Simulation summary

Within r2SCAN, MoPRh (Pnma, #62) is found to have a plasma energy (a) of 2.0 eV, a plasma energy (b) of 3.0 eV and a plasma energy (c) of 1.9 eV.
GeIr (Pnma, #62) was studied in r2SCAN, where its thermal expansion at 300 K (a) equals 10.1 ppm/K, its thermal expansion at 300 K (b) equals 5.2 ppm/K and its thermal expansion at 300 K (c) equals 10.2 ppm/K.
Within r2SCAN+rVV10, SrMg2Sb2 (P-3m1) is found to have a mean on site force constant (Sr) of 59 N/m, a mean on site force constant (Mg) of 70 N/m and a mean on site force constant (Sb) of 97 N/m.
Within HSE06, p-type transport in Ba2O6PrSb (R-3, #148) is found to have a Seebeck coefficient at 300 K (doping 1e+18 per cm³) of 778 μV/K, a Seebeck coefficient at 300 K (doping 1e+19 per cm³) of 580 μV/K, a Seebeck coefficient at 300 K (doping 1e+20 per cm³) of 382 μV/K and a Seebeck coefficient at 300 K (doping 1e+21 per cm³) of 187 μV/K.